First-principles data

With DFT-r2SCAN, we obtain for a Zn atom (bonded to 3 O; to 4 O without the defect; 1.91 Å from the defect) at an O vacancy (charge 0; the missing O was bonded to 1 In, 1 Ga and 1 Zn; nearest metals Ga at 1.7 Å, In at 1.8 Å, Zn at 1.9 Å, Ga at 3.7 Å and In at 4.0 Å) in amorphous phase of In-Ga-Zn-O with 1:2:1 cation stoichiometry (remark: not checked against measurements; a learned potential made the glass; with the core hole its sign may differ) an initial-state chemical shift of the Zn 1s binding energy from its mean in the defect-free film of 0.58 eV and an initial-state Zn 1s core-level binding energy shift relative to the same atom in the defect-free structure of 0.91 eV.

Calculations on a Zn atom (bonded to 5 O; 3.71 Å from the defect) at an O vacancy with one H 3.2 Å away (charge -1; as H on metal; the missing O was bonded to 1 In, 1 Ga and 1 Zn; the metals nearest to the vacant site are In at 1.7 Å, In at 2.0 Å, In at 2.3 Å, Zn at 2.3 Å and Zn at 3.7 Å) in amorphous phase of In-Ga-Zn-O with 5:1:6 cation stoichiometry with DFT-r2SCAN (remark: not checked against measurements; a learned potential made the glass; the structure isn't a minimum in HSE06; metals trap two of the electrons, and in HSE06 such forms are almost never as stable as charge +1; without the cell's charged background, about 0.2 eV higher per unit of positive charge; with the core hole its sign may differ) yield an initial-state chemical shift of the Zn 1s binding energy from its mean in the defect-free film of 0.00 eV and an initial-state Zn 1s core-level binding energy shift relative to the same atom in the defect-free structure of 0.06 eV.

With DFT-r2SCAN, we obtain for a Zn atom (bonded to 4 O; 3.69 Å from the defect) at an O vacancy (charge +2; the missing O was bonded to 1 In and 2 Zn; nearest metals Zn at 2.1 Å, Zn at 2.1 Å, In at 2.5 Å, In at 3.4 Å and Zn at 3.5 Å) in a-In-Zn-O (cation ratio In:Zn = 1:1) (remark: not checked against measurements; a learned potential made the glass; without the cell's charged background, about 0.2 eV higher per unit of positive charge; with the core hole its sign may differ) an initial-state chemical shift of the Zn 1s binding energy from its mean in the defect-free film of 0.15 eV and an initial-state Zn 1s core-level binding energy shift relative to the same atom in the defect-free structure of 0.60 eV.

Calculations on a Zn atom (bonded to 4 O; 3.50 Å from the defect) at an O vacancy (charge +2; the missing O was bonded to 1 Ga and 2 Zn; nearest metals Zn at 2.4 Å, Ga at 2.4 Å, Zn at 3.0 Å, Zn at 3.2 Å and Zn at 3.5 Å) in a-Ga-Zn-O (cation ratio Ga:Zn = 1:2) with DFT-r2SCAN (remark: not checked against measurements; a learned potential made the glass; without the cell's charged background, about 0.2 eV higher per unit of positive charge; with the core hole its sign may differ) yield an initial-state chemical shift of the Zn 1s binding energy from its mean in the defect-free film of 0.58 eV and an initial-state Zn 1s core-level binding energy shift relative to the same atom in the defect-free structure of 0.22 eV.

Calculations on a Zn atom (neighbours O at 1.92, 1.93, 2.01 and 2.04 Å; nearest metal Ga at 2.83 Å) in amorphous InGaZnO4 (cooled at 3 K/ps) (defect-free, quenched sample 6) with DFT-r2SCAN (remark: not checked against measurements; a learned potential made the glass) yield an initial-state chemical shift of the Zn 1s binding energy from its mean in the defect-free film of -0.22 eV.

Calculations on a Zn atom (bonded to 4 O; 3.88 Å from the defect) at interstitial H (charge +1; as a hydroxyl; nearest metals Ga at 2.2 Å, Zn at 2.3 Å, Zn at 2.3 Å, Zn at 2.7 Å and Zn at 2.8 Å) in amorphous In-Ga-Zn oxide (In:Ga:Zn = 1:3:6) with DFT-r2SCAN (remark: not checked against measurements; a learned potential made the glass; includes a lasting rearrangement of the glass; without the cell's charged background, about 0.2 eV higher per unit of positive charge; with the core hole its sign may differ) yield an initial-state chemical shift of the Zn 1s binding energy from its mean in the defect-free film of 0.72 eV and an initial-state Zn 1s core-level binding energy shift relative to the same atom in the defect-free structure of 0.29 eV.

Calculations on a Zn atom (bonded to 4 O; to 3 O without the defect; 2.53 Å from the defect) at interstitial H (charge -1; as a hydroxyl; nearest metals Zn at 2.3 Å, Zn at 2.5 Å, Zn at 2.5 Å, Zn at 2.5 Å and In at 2.8 Å) in a-In-Zn-O (cation ratio In:Zn = 1:5) with DFT-r2SCAN (remark: not checked against measurements; a learned potential made the glass; it may ionize in a larger cell; metals trap two of the electrons, and in HSE06 such forms are almost never as stable as charge +1; includes a lasting rearrangement of the glass; without the cell's charged background, about 0.2 eV higher per unit of positive charge; with the core hole its sign may differ) yield an initial-state chemical shift of the Zn 1s binding energy from its mean in the defect-free film of -0.11 eV and an initial-state Zn 1s core-level binding energy shift relative to the same atom in the defect-free structure of -0.96 eV.

Calculations on a Zn atom (bonded to 4 O; 2.87 Å from the defect) at an O vacancy holding two H (charge 0; as two H on metals; the missing O was bonded to 4 Zn; nearest metals Zn at 1.6 Å, Zn at 2.1 Å, Zn at 2.1 Å, Zn at 2.7 Å and Zn at 3.5 Å) in a-Ga-Zn-O (cation ratio Ga:Zn = 1:5) with DFT-r2SCAN (remark: not checked against measurements; a learned potential made the glass; includes a lasting rearrangement of the glass; with the core hole its sign may differ) yield an initial-state chemical shift of the Zn 1s binding energy from its mean in the defect-free film of -0.02 eV and an initial-state Zn 1s core-level binding energy shift relative to the same atom in the defect-free structure of -0.08 eV.

Calculations on a Zn atom (neighbours O at 1.88, 1.97, 2.01 and 2.09 Å; nearest metal Zn at 2.83 Å) in amorphous phase of In-Ga-Zn-O with 1:4:1 cation stoichiometry (defect-free quenched configuration #4) with DFT-r2SCAN (remark: not checked against measurements; a learned potential made the glass) yield an initial-state chemical shift of the Zn 1s binding energy from its mean in the defect-free film of -0.08 eV.

Calculations on a Zn atom (bonded to 3 O; to 4 O without the defect; 1.48 Å from the defect) at an O vacancy with one H 3.9 Å away (charge -1; as H on metal; the missing O was bonded to 1 In and 3 Zn; the metals nearest to the vacant site are Zn at 1.5 Å, Zn at 1.7 Å, Zn at 1.8 Å, Zn at 2.6 Å and Zn at 2.9 Å) in a-In-Zn-O (cation ratio In:Zn = 1:3) with DFT-r2SCAN (remark: not checked against measurements; a learned potential made the glass; metals trap two of the electrons, and in HSE06 such forms are almost never as stable as charge +1; without the cell's charged background, about 0.2 eV higher per unit of positive charge; with the core hole its sign may differ) yield an initial-state chemical shift of the Zn 1s binding energy from its mean in the defect-free film of 0.74 eV and an initial-state Zn 1s core-level binding energy shift relative to the same atom in the defect-free structure of 0.65 eV.

With DFT-r2SCAN, we obtain for a Zn atom (bonded to 4 O; 3.52 Å from the defect) at interstitial H (charge +1; as a hydroxyl; nearest metals Zn at 2.5 Å, Zn at 2.5 Å, In at 2.6 Å, In at 2.7 Å and In at 2.8 Å) in amorphous phase of In-Ga-Zn-O with 1:3:2 cation stoichiometry (remark: not checked against measurements; a learned potential made the glass; without the cell's charged background, about 0.2 eV higher per unit of positive charge; with the core hole its sign may differ) an initial-state chemical shift of the Zn 1s binding energy from its mean in the defect-free film of 0.30 eV and an initial-state Zn 1s core-level binding energy shift relative to the same atom in the defect-free structure of 0.12 eV.

With DFT-r2SCAN, we obtain for a Zn atom (bonded to 4 O; 3.32 Å from the defect) at interstitial H (charge -1; as H on metal; nearest metals Zn at 1.8 Å, In at 1.8 Å, In at 2.7 Å, Zn at 3.3 Å and Zn at 3.3 Å) in amorphous In-Ga-Zn oxide (In:Ga:Zn = 3:2:1) (remark: not checked against measurements; a learned potential made the glass; usually not the lowest form at this charge; without the cell's charged background, about 0.2 eV higher per unit of positive charge; with the core hole its sign may differ) an initial-state chemical shift of the Zn 1s binding energy from its mean in the defect-free film of -0.15 eV and an initial-state Zn 1s core-level binding energy shift relative to the same atom in the defect-free structure of -0.21 eV.

Calculations on a Zn atom (bonded to 4 O; 3.72 Å from the defect) at an O vacancy with one H 3.0 Å away (charge -1; as H on metal; the missing O was bonded to 2 Ga and 2 Zn; the metals nearest to the vacant site are Ga at 1.1 Å, Ga at 1.7 Å, Zn at 2.5 Å, Ga at 3.2 Å and Zn at 3.4 Å) in amorphous Ga-Zn oxide (Ga:Zn = 2:1) with DFT-r2SCAN (remark: not checked against measurements; a learned potential made the glass; metals trap two of the electrons; includes a lasting rearrangement of the glass; without the cell's charged background, about 0.2 eV higher per unit of positive charge; with the core hole its sign may differ) yield an initial-state chemical shift of the Zn 1s binding energy from its mean in the defect-free film of 0.22 eV and an initial-state Zn 1s core-level binding energy shift relative to the same atom in the defect-free structure of 0.15 eV.

With DFT-r2SCAN, we obtain for a Zn atom (bonded to 4 O and 1 H; to 4 O without the defect; 1.97 Å from the defect) at an O vacancy holding one H (charge +1; as H on metal; the missing O was bonded to 1 In, 1 Ga and 1 Zn; nearest metals Ga at 1.8 Å, Zn at 2.0 Å, In at 2.2 Å, In at 3.3 Å and In at 3.7 Å) in amorphous phase of In-Ga-Zn-O with 10:1:1 cation stoichiometry (remark: not checked against measurements; a learned potential made the glass; the structure isn't a minimum in HSE06; without the cell's charged background, about 0.2 eV higher per unit of positive charge; with the core hole its sign may differ) an initial-state chemical shift of the Zn 1s binding energy from its mean in the defect-free film of 0.17 eV and an initial-state Zn 1s core-level binding energy shift relative to the same atom in the defect-free structure of 0.60 eV.

With DFT-r2SCAN, we obtain for a Zn atom (bonded to 4 O; 3.81 Å from the defect) at an O vacancy holding one H (charge +1; as H on metal; the missing O was bonded to 3 Ga; nearest metals Ga at 1.9 Å, Ga at 2.4 Å, Ga at 2.8 Å, Zn at 2.9 Å and Zn at 3.4 Å) in a-Ga-Zn-O (cation ratio Ga:Zn = 1:1) (remark: not checked against measurements; a learned potential made the glass; without the cell's charged background, about 0.2 eV higher per unit of positive charge; with the core hole its sign may differ) an initial-state chemical shift of the Zn 1s binding energy from its mean in the defect-free film of 0.01 eV and an initial-state Zn 1s core-level binding energy shift relative to the same atom in the defect-free structure of 0.16 eV.

With DFT-r2SCAN, we obtain for a Zn atom (bonded to 4 O; 2.98 Å from the defect) at interstitial H (charge +1; as a hydroxyl; nearest metals In at 2.7 Å, Zn at 2.9 Å, In at 3.0 Å, Zn at 3.0 Å and In at 3.0 Å) in amorphous phase of In-Ga-Zn-O with 2:2:1 cation stoichiometry (remark: not checked against measurements; a learned potential made the glass; includes a lasting rearrangement of the glass; without the cell's charged background, about 0.2 eV higher per unit of positive charge; with the core hole its sign may differ) an initial-state chemical shift of the Zn 1s binding energy from its mean in the defect-free film of 0.20 eV and an initial-state Zn 1s core-level binding energy shift relative to the same atom in the defect-free structure of -0.01 eV.

With DFT-r2SCAN, we obtain for a Zn atom (bonded to 3 O and 1 H; to 4 O without the defect; 2.00 Å from the defect) at an O vacancy holding one H (charge +1; as H on metal; the missing O was bonded to 4 Zn; nearest metals Zn at 1.8 Å, Zn at 1.8 Å, Zn at 2.0 Å, Zn at 2.4 Å and Zn at 3.1 Å) in amorphous In-Zn oxide (In:Zn = 1:2) (remark: not checked against measurements; a learned potential made the glass; without the cell's charged background, about 0.2 eV higher per unit of positive charge; with the core hole its sign may differ) an initial-state chemical shift of the Zn 1s binding energy from its mean in the defect-free film of 1.02 eV and an initial-state Zn 1s core-level binding energy shift relative to the same atom in the defect-free structure of 0.94 eV.

With DFT-r2SCAN, we obtain for a Zn atom (bonded to 4 O; 2.49 Å from the defect) at an O vacancy (charge +2; the missing O was bonded to 2 Ga and 1 Zn; nearest metals Ga at 1.7 Å, Ga at 2.3 Å, Zn at 2.5 Å, Ga at 3.4 Å and Zn at 3.7 Å) in amorphous In-Ga-Zn oxide (In:Ga:Zn = 2:3:1) (remark: not checked against measurements; a learned potential made the glass; includes a lasting rearrangement of the glass; without the cell's charged background, about 0.2 eV higher per unit of positive charge; with the core hole its sign may differ) an initial-state chemical shift of the Zn 1s binding energy from its mean in the defect-free film of 0.34 eV and an initial-state Zn 1s core-level binding energy shift relative to the same atom in the defect-free structure of 0.27 eV.

With DFT-r2SCAN, we obtain for a Zn atom (bonded to 4 O; 3.46 Å from the defect) at interstitial H (charge -1; as H on metal; nearest metals In at 1.8 Å, In at 1.9 Å, Zn at 2.2 Å, Zn at 3.5 Å and In at 3.5 Å) in a-In-Zn-O (cation ratio In:Zn = 5:1) (remark: not checked against measurements; a learned potential made the glass; usually not the lowest form at this charge; without the cell's charged background, about 0.2 eV higher per unit of positive charge; with the core hole its sign may differ) an initial-state chemical shift of the Zn 1s binding energy from its mean in the defect-free film of -0.21 eV and an initial-state Zn 1s core-level binding energy shift relative to the same atom in the defect-free structure of -0.06 eV.

Calculations on a Zn atom (bonded to 4 O; 3.49 Å from the defect) at an O vacancy holding one H (charge +1; as H on metal; the missing O was bonded to 1 In, 1 Ga and 1 Zn; nearest metals Ga at 1.7 Å, Zn at 1.8 Å, In at 2.3 Å, Zn at 3.4 Å and In at 3.5 Å) in amorphous phase of In-Ga-Zn-O with 5:1:3 cation stoichiometry with DFT-r2SCAN (remark: not checked against measurements; a learned potential made the glass; without the cell's charged background, about 0.2 eV higher per unit of positive charge; with the core hole its sign may differ) yield an initial-state chemical shift of the Zn 1s binding energy from its mean in the defect-free film of 0.40 eV and an initial-state Zn 1s core-level binding energy shift relative to the same atom in the defect-free structure of 0.01 eV.

With DFT-r2SCAN, we obtain for a Zn atom (bonded to 3 O; to 4 O without the defect; 1.99 Å from the defect) at an O vacancy (charge 0; the missing O was bonded to 1 In, 1 Ga and 1 Zn; nearest metals Ga at 1.6 Å, In at 1.6 Å, Zn at 2.0 Å, In at 3.3 Å and Zn at 3.4 Å) in amorphous phase of In-Ga-Zn-O with 2:1:2 cation stoichiometry (remark: not checked against measurements; a learned potential made the glass; with the core hole its sign may differ) an initial-state chemical shift of the Zn 1s binding energy from its mean in the defect-free film of 1.00 eV and an initial-state Zn 1s core-level binding energy shift relative to the same atom in the defect-free structure of 1.11 eV.